Sc2InAlN4 [Cmmm], +2% uniaxial strain along [100], other dimensions held
functional: LAK
electron effective mass m*: 0.35 mₑ

Ba2AlTaO6 [Fm-3m]
functional: RPBE
static relative permittivity: 34.1

alpha-copper indium diselenide, (001) biaxial strain, ε = -0.75%
functional: PBEsol
minimum optical phonon frequency ω_min at the Γ point (imaginary modes negative): 56.09 1/cm

cubic indium oxide
functional: PBEsol
a: 10.17 Å
density: 7.008 g cm⁻³
average distance from each atom to its closest neighbor: 2.145 Å
shortest interatomic distance involving In: 2.140 Å
expt.: a = 10.118 Å (bulk), density 7.179 g/cm³ (D5_3)

Ti2CoNiSi2 [Amm2], +3% biaxial strain in the (010) plane
functional: PBEsol
a: 7.539 Å
unit-cell edge length b: 10.15 Å
unit-cell edge length c: 6.175 Å
density: 5.681 g cm⁻³
average distance from each atom to its closest neighbor: 2.400 Å
d_min(Co–first shell): 2.287 Å

monoclinic iron oxychloride [P2/c]
functional: revTPSS
magnetization M: 0.00 μ_B/atom

tetragonal VCoHfSi2 [I-4m2]
functional: PBEsol
formation enthalpy: -0.56 eV/atom

tetragonal InSnScC2 [P-4m2]
functional: PBEsol
cell volume per atom: 20.5 Å3/atom

AgCuAl2 [Pmm2], +3% uniaxial strain along [001]
functional: r2SCAN
longest center-to-vertex distance in the Ag coordination polyhedron: 2.928 Å
average lateral strain: -0.910 %

CuPt-ordered GaInP2, at a pressure of 1.5 GPa
functional: AM05
minimum optical phonon frequency ω_min at the Γ point (imaginary modes negative): 63.74 1/cm

RbTlBi2O4 [C2]
functional: MACE-MPA-0 (machine-learned potential)
cell volume per atom: 25.3 Å3/atom

VTiCN [P4/mmm]
functional: PBE
average DOS within approximately ±0.2 eV of the Fermi level: 0.561 states/eV per atom
mean Fermi velocity ⟨vF⟩: 4.673 10⁵ m/s

4H-SiC [P63mc], -3% biaxial strain in the (0001) plane
functional: HSE06@PBE
calculated smallest valence-to-conduction band gap at the same k-point: 4.272 eV
expt.: unstrained SiC (3C, F-43m): smallest direct gap 6.0 eV (298 K)

trigonal AlIr [P3m1], (0001) biaxial strain, ε = -3%
functional: PBE
average DOS within approximately ±0.2 eV of the Fermi level: 0.591 states/eV per atom
E_strained − E_unstrained: 32.72 meV per atom
mean in-plane stress σ∥ (positive = tensile): -13.04 GPa

lonsdaleite (C) [P63/mmc], at 4 GPa
functional: LDA (VWN)
electron effective mass m*: 0.37 mₑ
expt.: C (diamond, Fd-3m) at ambient pressure: electron mass 0.386 m_e (single crystal, conductivity, time-resolved cyclotron resonance)

orthorhombic Ga2InP3 [Imm2], at a pressure of 8 GPa
functional: PBEsol
a: 3.823 Å
unit-cell edge length b: 11.51 Å
unit-cell edge length c: 5.443 Å
density: 4.817 g cm⁻³
average distance from each atom to its closest neighbor: 2.316 Å
d_min(Ga–first shell): 2.287 Å